{"compound": "ordered LaZn2In0.5Ga1.5", "space_group": "P-4m2, tetragonal", "method": "r2SCAN meta-GGA", "imaginary part of the interband dielectric function at 0.5 eV": 38, "imaginary part of the interband dielectric function at 0.75 eV": 32, "imaginary part of the interband dielectric function at 1 eV": 30, "imaginary part of the interband dielectric function at 1.25 eV": 27, "imaginary part of the interband dielectric function at 1.5 eV": 23, "imaginary part of the interband dielectric function at 2 eV": 25}
{"compound": "ordered V3W0.75Mo0.25", "space_group": "P4/mmm, tetragonal", "method": "r2SCAN meta-GGA", "bulk resistivity times mean free path along the axis where the product is largest [×10⁻¹⁶ Ω m²]": 6.79, "current spin polarisation P [%]": -2}
{"compound": "Ba(OH)Cl·4H2O", "space_group": "P-1, triclinic", "method": "r2SCAN+rVV10", "computed direct band gap [eV]": 5.30}
{"compound": "ordered NaIn0.75Al0.25S2", "space_group": "R-3m, rhombohedral", "method": "r2SCAN shifted to the HSE06 gap", "direct absorption edge (α = 1 μm⁻¹) [eV]": 3.44, "computed absorption onset relative to the band gap [eV]": 0.70, "direct absorption edge (α = 10 μm⁻¹) [eV]": 4.20, "direct optical absorption coefficient α at λ = 589 nm [per μm]": 0.00, "ideal PCE at 0.5 μm absorber thickness (direct transitions only) [%]": 1.6}
{"compound": "NbVO4", "space_group": "P21/c, monoclinic", "method": "r2SCAN+U", "stiffness matrix element C46 [GPa]": 11.2}
{"compound": "CsNaHfSe3", "space_group": "Cmcm, orthorhombic", "method": "r2SCAN+rVV10", "cell volume per atom [A^3/atom]": 31.8}
{"compound": "Hf3ZrCo4", "space_group": "R-3m", "method": "r2SCAN meta-GGA", "d(log moment)/d(log volume)": 1.61, "bulk modulus (K) [GPa]": 146}
{"compound": "ordered LaTe0.2S0.8", "space_group": "Immm, orthorhombic", "method": "r2SCAN+rVV10", "bulk resistivity times mean free path along the axis where the product is largest [×10⁻¹⁶ Ω m²]": 16.7}